Simulation summary

Task: estimate the PBEsol, from the optical spectrum result for Pt5HgP (space group P4/mmm, no. 123) (wavelength: 633, thickness: 10).
Answer: plasma frequency ωp of the free electrons 4.35 eV

Task: estimate the r2SCAN, from the optical spectrum result for ZrCoSn (space group P-62m).
Answer: plasma frequency ωp of the free electrons 1.77 eV